Computed values

Q: What does r2SCAN+rVV10 give for the (100) surface of CaRhPtGa2 (P4/nmm) (4.2 Å film) (remark: doubtful: it includes the strain energy of another functional's geometry)?
A: The surface formation energy is 1.47 J m-2.

Q: What does r2SCAN+D3(BJ)-ATM give for a (110)-oriented surface of monoclinic SnAuPd4 (C2/m) (slab thickness = 14.2 Å)?
A: The surface formation energy is 1.75 J m-2.

Task: estimate the HSE06 hybrid DFT result for the (0001) surface of VMo6 (R-3m) (12.6 Å film) (remark: doubtful: it includes the strain energy of another functional's geometry).
Answer: surface formation energy 3.41 J m-2

Q: What does DFT (PBEsol) give for the (001) surface of ScPtAl (Pnma) (11.3 Å film)?
A: The surface formation energy is 1.77 J m-2.

Task: estimate the DFT (PBEsol) result for a (100)-oriented surface of orthorhombic GaZn2La3 (Cmmm) (slab thickness = 7.8 Å).
Answer: surface formation energy 0.90 J m-2

Task: estimate the DFT (PBEsol) result for a (11-20)-oriented surface of rhombohedral ZrNa2TeO6 (R-3) (slab thickness = 8.3 Å).
Answer: surface formation energy 1.34 J m-2

Q: What does r2SCAN+D3(BJ) give for a (110)-oriented surface of monoclinic Zr3Sr2O8 (C2/m) (slab thickness = 16.9 Å)?
A: The surface formation energy is 1.22 J m-2.

Task: estimate the HSE06 hybrid DFT result for a (11-20)-oriented surface of trigonal ZnHg2CdS4 (P3m1) (slab thickness = 6.1 Å).
Answer: surface formation energy 0.28 J m-2

Q: What does optB86b-vdW give for a (110)-oriented surface of tetragonal Rh2SrSiGe (P4/nmm) (slab thickness = 6.3 Å) (remark: doubtful: it includes the strain energy of another functional's geometry)?
A: The surface formation energy is 1.31 J m-2.

Q: What does r2SCAN meta-GGA give for the (010) surface of Ba2Zn2Al (C2/m) (4.9 Å film)?
A: The surface formation energy is 0.45 J m-2.

Task: estimate the DFT (PBEsol) result for the (010) surface of Cd5S2Se2Te (Cm) (4.3 Å film).
Answer: surface formation energy 0.29 J m-2

Task: estimate the r2SCAN+SOC result for the (100) surface of In3Ga2Sb5 (I-4m2) (6.7 Å film) (remark: doubtful: it includes the strain energy of another functional's geometry).
Answer: surface formation energy 0.50 J m-2

Q: What does r2SCAN meta-GGA give for a (110)-oriented surface of orthorhombic VCoO4 (Cmcm) (slab thickness = 13.5 Å)?
A: The surface formation energy is 2.17 J m-2.

Task: estimate the HSE06 hybrid DFT result for the (100) surface of SrMg2O3 (Immm) (5.0 Å film).
Answer: surface formation energy 1.57 J m-2

Task: estimate the HSE06 hybrid DFT result for a (100)-oriented surface of tetragonal Cu3Ni4 (I4/mmm) (slab thickness = 4.9 Å) (remark: doubtful: it includes the strain energy of another functional's geometry).
Answer: surface formation energy 1.41 J m-2

Q: What does DFT (PBEsol) give for a (010)-oriented surface of monoclinic ReMn3O6 (P2_1/c) (slab thickness = 5.2 Å) (remark: not the ground state)?
A: The surface formation energy is 0.89 J m-2.